First-principles data

formula, case, theory, remark, isotropic ⁷³Ge hyperfine constant [MHz], anisotropic ⁷³Ge hyperfine coupling constant b (A∥ = a + 2b) [MHz]
diamond-cubic Ge, "vanadium on a lattice site, at the measured lattice, charge -1, spin 1, about Td symmetry, nucleus: Ge with 3 Ge at 2.44 Å and 1 V at 2.47 Å, 2.47 Å from the atom with the most spin, mean of 4 alike", DD-PBE0 on HSE06 geometries, the isotropic part lacks core polarization, 21.7, 0.93
rutile GeO2, "Ir incorporated on the Ge sublattice, charge 0, spin 1/2, about D2h symmetry, nucleus: Ge with 6 O at 1.86 to 1.91 Å, 3.46 Å from the atom with the most spin, mean of 4 alike", r²SCAN on HSE06 geometries, the isotropic part lacks core polarization, 2.63, 0.04